Formula & Case & Theory & Remark & Pair binding energy (Mg$_\text{Ga}$′ + P$_\text{N}^{•}$ ⇌ (Mg$_\text{Ga}$–P$_\text{N}$)$^{×}$, positive if bound) [eV] & Pair binding energy (Mg$_\text{Ga}$′ + P$_\text{N}^{×}$ ⇌ (Mg$_\text{Ga}$–P$_\text{N}$)′, positive if bound) [eV] \\
\hline
hexagonal GaN & Mg$_\text{Ga}$–P$_\text{N}$ center & hybrid DFT (HSE06) & Mg_Ga–P_N can rearrange into a lower defect & 0.65 & -0.26 \\